DFT results

The (110) surface of Mn-Au-Zn compound MnAu2Zn (space group Fm-3m) (d_slab = 4.4 Å) was studied in DFT (PBEsol) (remark: doubtful), where its DOS spin polarization near EF equals -28.85 %.
Within r2SCAN meta-GGA, a neutral carbon interstitial defect (C_i) in Zr-Fe-Pd compound Zr2FePd9 (space group P4/mmm) (24-atom supercell) is found to have a DOS spin polarization near EF of -43.46 % and a total magnetic moment per cell of 7.31 μB.
The (110) surface of CoPt3 (space group Pmmm) (6.6 Å film) was studied in HSE06 hybrid DFT (remark: doubtful), where its DOS spin polarization near EF equals -36.25 %.
An iron substitutional on ruthenium (FeRu) in 4H-BaRuO3 (space group P63/mmc) (sublattice concentration 1/8) was studied in r2SCAN meta-GGA, where its DOS spin polarization near EF equals -15.53 %, its total magnetic moment per cell equals 6.278 μB and its largest single-site spin moment (m_max) equals 3.790 μB.
The (11-20) surface of CaVGe3 (calcium vanadium germanide) (space group P63/mmc) (d_slab = 9.2 Å) was studied in r2SCAN meta-GGA, where its DOS spin polarization near EF equals 7.26 % and its largest single-site spin moment (m_max) equals 1.945 μB.
Rh substituting for Nb in C15 NbCo2 (space group Fd-3m) (1 in 8) was studied in HSE06 hybrid DFT, where its DOS spin polarization near EF equals 8.89 % and its largest single-site spin moment (m_max) equals 2.283 μB.
KPrTe4 (space group P4/nbm) was studied in GAM (remark: doubtful: differences from other cells or methods may come from unequal k-meshes, smearings or other settings), where its DOS spin polarization near EF equals 86.87 %.
Within DFT (PBEsol), Ba2 F2 Fe2 O1 Se2 (space group I4/mmm) (remark: doubtful) is found to have a DOS spin polarization near EF of -55.32 %.
ordered Hf0.75Ti0.25Au (space group Fmm2) was studied in r2SCAN meta-GGA, where its DOS spin polarization near EF equals 15.40 %, its isotropic shear modulus μ (Hill approximation) equals 44.16 GPa, its E_Hill equals 120.8 GPa, its Voigt-Reuss-Hill Poisson ratio ν_VRH equals 0.367, its longitudinal wave speed cL in a polycrystal equals 3.722 km s⁻¹ and its S-wave velocity of the polycrystalline material equals 1.704 km s⁻¹.
The (11-20) surface of Rh-Ni-Ga compound Rh3NiGa2 (space group P-3m1) (d_slab = 4.2 Å) was studied in r²SCAN+rVV10, where its DOS spin polarization near EF equals -34.00 % and its largest single-site spin moment (m_max) equals 1.045 μB.
Within DFT (PBEsol), the (11-20) surface of AgCrTe2 (silver chromium telluride) (space group R-3m) (d_slab = 7.9 Å) is found to have a DOS spin polarization near EF of 66.34 % and a largest single-site spin moment (m_max) of 3.241 μB.
Within HISS, the Hf-Co compound HfCo5 (space group F-43m) (remark: doubtful: the run may have ended in a false, metastable or unconverged electronic or spin state) is found to have a DOS spin polarization near EF of -31.37 % and a largest single-site spin moment (m_max) of 1.843 μB.
An aluminum substitutional on manganese (AlMn) in As1 Ba1 Mn2 P1 (space group I4mm) (sublattice concentration 1/10) was studied in r²SCAN+rVV10, where its DOS spin polarization near EF equals -29.60 %, its total magnetic moment per cell equals 40.73 μB and its largest single-site spin moment (m_max) equals 4.167 μB.
Within WC, the (110) surface of Co4Pt5Zn (space group P4/mmm) (5.7 Å film) (remark: doubtful) is found to have a DOS spin polarization near EF of -67.22 %.
Within HSE06 hybrid DFT, the (110) surface of Sc-Ir-In compound Sc5IrIn4 (space group P4/mmm) (d_slab = 8.9 Å) (remark: doubtful: the cells may be in different spin or electronic states, so their differences needn't come from the stated change) is found to have a DOS spin polarization near EF of -7.36 %.
The (110) surface of Zr-Mn-Rh compound Zr2MnRh (space group P4/mmm) (d_slab = 6.8 Å) was studied in HISS, where its DOS spin polarization near EF equals -26.20 % and its largest single-site spin moment (m_max) equals 3.937 μB.
Fe substituting for Mg in MgSc3S (space group Pm-3m) (1 in 8) was studied in r2SCAN meta-GGA, where its DOS spin polarization near EF equals -1.70 %, its total magnetic moment per cell equals 1.182 μB and its largest single-site spin moment (m_max) equals 2.824 μB.
KNa2NiO2 (potassium sodium nickel oxide) (space group I4/mmm) was studied in LDA+U, where its DOS spin polarization near EF equals -99.97 % and its largest single-site spin moment (m_max) equals 0.782 μB.
Within r²SCAN+rVV10, the (11-20) surface of Co-Ag-Al compound Co2AgAl (space group P-6m2) (d_slab = 4.0 Å) (remark: doubtful) is found to have a DOS spin polarization near EF of -10.78 %.
Within DFT (PBEsol), MgCu2-type YbFe2 (remark: 4f moments left out) is found to have a DOS spin polarization near EF of -32.30 % and a largest single-site spin moment (m_max) of 1.676 μB.
Within DFT (PBEsol), the (100) surface of Sc2MnGe2 (scandium manganese germanide) (space group P4/mbm) (d_slab = 6.5 Å) (remark: not the ground state; doubtful) is found to have a DOS spin polarization near EF of -38.93 %.
A tin substitutional on germanium (SnGe) in MnIrCoGe (manganese iridium cobalt germanide) (space group F-43m) (12.5% Sn substitution) was studied in DFT (PBEsol) (remark: doubtful), where its DOS spin polarization near EF equals 37.86 %.
Within HSE06 hybrid DFT, the (110) surface of Hf-Fe-Cu compound Hf2FeCu (space group P4/mmm) (d_slab = 6.6 Å) is found to have a DOS spin polarization near EF of -11.94 % and a largest single-site spin moment (m_max) of 2.196 μB.
Within DFT (PBEsol), a nickel substitutional on platinum (NiPt) in Ra2ScPtO6 (radium scandium platinum oxide) (space group Fm-3m) (sublattice concentration 1/4) is found to have a DOS spin polarization near EF of -13.73 %, a total magnetic moment per cell of 3.2 μB and a largest single-site spin moment (m_max) of 0.301 μB.